HfSnO$_{4}$ [P2$_{1}$2$_{1}$2, #18] was studied in HSE06, where its calculated lowest direct bandgap equals 4.88 eV and its calculated band gap with SOC equals 4.86 eV. Within HSE06, ordered Na$_{0.5}$Li$_{1.5}$BeF$_{4}$ [Ima2, #46] is found to have a calculated lowest direct bandgap of 10.06 eV. Within r²SCANh, cesium ferrate (Cs$_{2}$FeO$_{4}$) [Pnma, #62] is found to have a calculated lowest direct bandgap of 3.11 eV, a density of 4.38 g/cm³ and an E$_{hull}$ (compound itself excluded from the hull) of -30 meV per atom. Na$_{3}$Te$_{2}$Br [R-3c, #167] was studied in HSE06, where its calculated lowest direct bandgap equals 2.14 eV.